Simulation summary

With DFT-r2SCAN, we obtain for In2GaAlP4 (I-42m) a change of the gap with temperature near 300 K at a fixed lattice, with r2SCAN's phonons of -0.353 meV/K.
With DFT-r2SCAN, we obtain for rubidium dititanate (C2/m) a change of the gap with temperature near 300 K at a fixed lattice, with r2SCAN's phonons of -0.695 meV/K.